| Formula | Case | Functional | Remark | ¹¹⁵In NQCC (C_Q) [MHz] |
|---|---|---|---|---|
| amorphous InGaZnO4 | In atom (bonded to 6 O; 3.44 Å from the defect) at interstitial H (charge +1; as a hydroxyl; nearest metals Zn at 2.5 Å, Ga at 2.5 Å, In at 2.6 Å, In at 3.4 Å and In at 3.4 Å) | HSE06 on r²SCAN geometries | such values missed their lab check, which had only other elements; a learned potential made the glass | 319 |